Computed values

## AlFeGe [I4mm, no. 107]
PBEsol results
longitudinal speed of sound in a polycrystal: 6.309 km/s
transverse speed of sound in a polycrystal: 3.569 km/s
elastic Debye temperature: 504.3 K